B3LYP-D4/C-PCM with no outer waters gives the aqueous [SbF3(OH)2]²⁻ ion (distorted square-pyramidal geometry, singlet state) a shortest bond distance d(Sb–F) of 2.151 Å, a length of the longest antimony–fluorine bond of 2.255 Å, a shortest Sb–O(hydroxo) bond distance of 2.050 Å and a maximum Sb–OH bond distance of 2.155 Å.